a-InGaZnO₄ at a low density of 5.24 g/cm³, 24 Zn atoms, defect-free quenched configuration #1 / HSE06 on r2SCAN geometries (remark: such values missed their lab check; a learned potential made the glass) / site-averaged absolute value of C_Q for ⁶⁷Zn (all Zn sites) 26.8 MHz / ⟨abs(C_Q)⟩ of ⁶⁷Zn over the 3 sites with 3 Zn–O bonds each 50.6 MHz / ⟨abs(C_Q)⟩ of ⁶⁷Zn over the 19 sites with 4 Zn–O bonds each 23.8 MHz